Calculated properties

HfW$_7$ (100) surface [P4/mmm, no. 123]
functional: r2SCAN
surface energy: 3.2 J/m2

GdTaB4 [Pbam], (211) surface
functional: r2SCAN
surface energy: 2.3 J/m2

HfTi3N4 [Cmmm], (010) surface
functional: r2SCAN
surface energy: 1.5 J/m2

Er5Ni3Al3Ge4 [Pmmn], (031) surface, no spin
functional: r2SCAN
surface energy: 1.4 J/m2

NaCrP$_2$O$_7$ (021) surface [C2, no. 5]
functional: r2SCAN+U
remark: may be polar
surface energy: 1.1 J/m2

Ni$_2$Ga (0001) surface [P6$_3$/mmc, no. 194], no spin
functional: r2SCAN
remark: perhaps lowered by a distortion
surface energy: 1.8 J/m2

BaPd2InSn [P4/nmm], (001) surface
functional: r2SCAN
surface energy: 0.8 J/m2

MgAlSi (001) surface [Pnma, no. 62]
functional: r2SCAN
surface energy: 0.7 J/m2

L10 TiGa (101) surface
functional: r2SCAN
surface energy: 1.7 J/m2

YGe$_2$ (061) surface [Cmmm, no. 65]
functional: PBEsol
surface energy: 0.9 J/m2

Rb$_2$PtAs$_2$ (100) surface [Cmcm, no. 63]
functional: r2SCAN+rVV10
remark: perhaps lowered by a distortion
surface energy: 0.4 J/m2

NdPtIn (10$\bar{1}$1) surface [P$\bar{6}$2m, no. 189]
functional: r2SCAN
surface energy: 1.2 J/m2

Fe$_6$AlB$_2$ (211) surface [Immm, no. 71]
functional: r2SCAN
surface energy: 2.3 J/m2

ordered BeSnAs$_{0.5}$P$_{1.5}$ (31$\bar{1}$) surface [C2, no. 5]
functional: r2SCAN+rVV10
surface energy: 1.1 J/m2

Mg4Te3S [Pmm2], (122) surface
functional: r2SCAN
surface energy: 0.4 J/m2

Ba$_2$CaSn$_2$N$_2$ (011) surface [P2$_1$/m, no. 11]
functional: r2SCAN
surface energy: 0.5 J/m2

TaNb2B2 [P4/mbm], (101) surface
functional: r2SCAN
surface energy: 3.5 J/m2

BiOS (401) surface [Cmce, no. 64]
functional: r2SCAN+rVV10
surface energy: 0.5 J/m2

Zn2Sn2Sb3P [C2], (100) surface
functional: r2SCAN+rVV10
surface energy: 0.7 J/m2

CaMgNi$_4$ (110) surface [F$\bar{4}$3m, no. 216]
functional: r2SCAN
surface energy: 1.5 J/m2

Ga$_4$SnSb$_2$Te (110) surface [I$\bar{4}$2m, no. 121]
functional: r2SCAN
surface energy: 0.5 J/m2

La$_2$SbS$_5$ (041) surface [Pbam, no. 55]
functional: r2SCAN
surface energy: 0.5 J/m2

ZrNbGa (21$\bar{3}$0) surface [P6$_3$/mmc, no. 194]
functional: r2SCAN
surface energy: 2.1 J/m2

TaNiGe (210) surface [Pnma, no. 62], no spin
functional: r2SCAN
surface energy: 2.0 J/m2